{"compound": "vacuum-separated HfO₂ (1̄11) slab containing 6 cation layers and constructed from the monoclinic structure (space group P21/c)", "system": "bare, doped with 1 Si for Hf per 44 Å² cell, dopants in the second cation layer", "method": "one-shot HSE06 on r2SCAN+rVV10 orbitals and geometries", "remark": "the same calculation in r2SCAN+rVV10 missed its lab check", "energy change on moving Si from the middle of the film to this site (negative if favorable) [eV per Si]": -0.077}